Crystal; Space group; Case; Method; Remark; Result
reaction Ta(NH2)Cp(CO)* → TaCp(NH)(CO)* + H* on N-terminated ε-TaN(10-11); -; -; r2SCAN+rVV10//rev-vdW-DF2; this method puts whole depositions too far uphill; reaction energy (each species adsorbed separately) -0.75 eV
diamond cubic silicon; Fd-3m, no. 227; As–F complex (As_Si–F_i), most stable geometry for each charge state; HSE06 hybrid DFT; -; "relaxation volume (charge 0) 9.6 Å³; slope of the formation energy with tensile biaxial strain in the (001) plane (charge 0) -74 meV/%; slope of the formation energy with tensile strain under uniaxial stress along [110] (charge 0, minimum over orientations) -36 meV/%; slope of the formation energy with tensile strain under uniaxial stress along [110] (charge 0, maximum over orientations) -33 meV/%"